DFT results

When a shorted capacitor of tetragonal (P4mm) PbTiO3 (001) between SrO-ended SrRuO3(001) electrodes (9 cation planes thick, ending in TiO2, cubic perovskite SrRuO3 strained to fit the film, abrupt single-domain model) is calculated with r2SCAN+rVV10 (remark: not checked against measurements), the minimum principal strain of the electrode matched to the film (tensile positive) is -1.0 % and the first principal strain ε1 of the electrode lattice-matched to the film (tension positive) is -1.0 %. When LuNi2Al3 (P6/mmm) (r2SCAN structure) is calculated with DFT-HSE06, the G/A (ballistic) across (0001) is 0.450 ×10¹⁵ S/m², the G/A (ballistic) across (101̄0) is 0.401 ×10¹⁵ S/m², the G/A (ballistic) across (112̄0) is 0.398 ×10¹⁵ S/m² and the G/A (ballistic) across (101̄1) is 0.472 ×10¹⁵ S/m². When InAs (F-43m) with Be on 1.56% of the In sites (2.8×10²⁰ cm⁻³) (periodic array of neutral dopants, at the undoped r2SCAN+rVV10 lattice) is calculated with DFT-r2SCAN (remark: not checked against measurements), the SOC-induced change in E_VBM − EF (undoped host, rigid-band approximation, same hole concentration) is 0.083 eV. When Ca and Zr co-doped wurtzite GaN (25% and 25% of cation sites, respectively) (σ = 0, single SQS configuration, Ga₂₄Ca₁₂Zr₁₂N₄₈) is calculated with DFT (LDA) (remark: not checked against measurements), the low-frequency dielectric constant for E ⊥ c, clamped cell is 12.31 and the κ33 (static, fixed strain) is 16.30. When an isolated neutral Ar–Lu atom pair (lowest-energy spin-unrestricted solution found) is calculated with scalar-relativistic Hartree-Fock (remark: unlike r2SCAN's), the net unpaired electron count at an internuclear distance of 0.9 Å is 3, the net unpaired electron count at an internuclear distance of 1 Å is 5 and the net unpaired electron count at an internuclear distance of 1.1 Å is 5. We ran ωB97M-V//ωB97X-D3(BJ) on gaseous Hf(NMe2)3(NEtMe) (name: tris(dimethylamido)(ethylmethylamido)hafnium) and found that its weight of N-centered 2p orbitals in the vertical-ionization hole orbital is 72 %, its weight of H-centered 1s orbitals in the vertical-ionization hole orbital is 18 %, its weight of Hf-centered 5d orbitals in the vertical-ionization hole orbital is 5 % and its √⟨r²⟩ of the orbital emptied upon vertical ionization is 1.9 Å. We ran ωB97M(2)//PBE0-D3(BJ) on the gas-phase reaction GeEt2 → GeHEt + C2H4 (remark: not checked against measurements) and found that its heat of reaction at 298 K (ΔH, negative if exothermic) is 119.6 kJ mol⁻¹. We ran ωB97M-V//PBE0-D3(BJ) on the gas-phase reaction Hf(CF3)Cl3 → Hf(CF3)Cl2 + Cl (remark: not checked against measurements; a species has a lower, rearranged form) and found that its bond dissociation enthalpy (BDE) at 298 K is 521.2 kJ mol⁻¹, its free energy change ΔG for the reaction at 298 K, 1 bar is 473 kJ mol⁻¹, its free energy change ΔG for the reaction at 500 K, 1 bar is 440 kJ mol⁻¹ and its free energy change ΔG for the reaction at 700 K, 1 bar is 408 kJ mol⁻¹. When Hf(NO3)4 adsorbed on bare Cu(111) (0.88 nm² cell) is calculated with transition-state theory on optB88-vdW//r2SCAN+rVV10 (remark: not checked against measurements; the adsorbed molecule has a nearly broken bond), the Arrhenius activation energy of molecular desorption at 250 °C is 1.01 eV, the lg(k_des/s⁻¹), molecular desorption, T = 150 °C is 6.3, the lg(k_des/s⁻¹), molecular desorption, T = 250 °C is 8.6, the lg(k_des/s⁻¹), molecular desorption, T = 350 °C is 10.2 and the lg(k_des/s⁻¹), molecular desorption, T = 450 °C is 11.2. We ran DFT-r2SCAN on an In atom (bonded to 5 O; to 6 O without the defect; 3.43 Å from the defect) at an O vacancy holding two H (charge 0; as two H on metals; the missing O was bonded to 1 In, 1 Ga and 2 Zn; nearest metals Ga at 1.9 Å, Zn at 2.1 Å, Zn at 3.1 Å, In at 3.3 Å and In at 3.4 Å) in melt-quenched amorphous InGaZnO₄ (quench rate 270 K/ps) (remark: such values missed their lab check, which had only other elements; a learned potential made the glass; includes a lasting rearrangement of the glass) and found that its QCC C_Q for In-115 is 266 MHz and its EFG asymmetry parameter η is 0.33. When the etch step (*Si)SiF3 + HCl(g) → *SiH + SiClF3(g) (HCl breaking the last Si-Si back bond; once the site has reacted with 2 F2) on F-terminated Si(111) (one F per surface Si atom) (simulation cell of 1.15 nm²) is calculated with rev-vdW-DF2//r2SCAN+rVV10 (remark: r2SCAN+rVV10 missed its lab check on barriers; a lower path may exist; an adsorbed atom starts beneath the surface; other bonds change too), the activation barrier relative to the adsorbed reactants is 1.46 eV, the TS energy relative to isolated reactants is 1.36 eV and the maximum energy increase from any state to any later state along the reaction path, counting desorption is 1.46 eV. We ran transition-state theory with Eckart tunneling on r2SCAN-D4//ωB97X-D3(BJ) on the gas-phase reaction Ru(EtCp)2 + Si(OH)(NH2)3 → Ru(OSi(NH2)3)(EtCp) + EtCpH (second reactant: a molecular model of a silanol on nitride; surface modeled: silicon nitride; EtCpH: 1-ethylcyclopentadiene) (remark: not checked against measurements; another of the model's groups binds in the highest saddle, which may lie too low; part of the path wasn't followed, so the barrier may be higher) and found that its log10 rate constant (cm3 molecule-1 s-1, 100 °C, high-P limit) is -36.8, its log10 rate constant (cm3 molecule-1 s-1, 200 °C, high-P limit) is -32.5, its log10 rate constant (cm3 molecule-1 s-1, 300 °C, high-P limit) is -29.7 and its log10 rate constant (cm3 molecule-1 s-1, 400 °C, high-P limit) is -27.7.